First-principles data

DFT-LDA gives AgInSeS (I2<sub>1</sub>2<sub>1</sub>2<sub>1</sub>) a volume per atom of 25 Å3/atom.